compound  symmetry  case  theory  remark  result
cubic niobium-three-tin  -  (001)-plane biaxial strain: +2%  r²SCAN  doubtful  strain-induced change in total energy 5.198 meV/atom
NaLuAg2Cl6  R3, No. 146  under an applied pressure of 6 GPa  DFT-LDA  -  electron band mass 0.38 mₑ
Ta2Cd  I4/mmm, No. 139  -  HSE  -  V/N 19 A^3/atom
MoPt2Al4  R-3m, No. 166  lattice fixed to that of CrPt2Al4  r²SCAN  -  single-crystal elastic constant C33 296.4 GPa; single-crystal elastic constant C44 73.40 GPa; Poisson's ratio (Voigt–Reuss–Hill average) 0.314; isotropic aggregate VP 5.607 km/s; transverse elastic wave velocity in the polycrystal 2.920 km/s; Debye temperature ΘD from the average sound velocity 391.8 K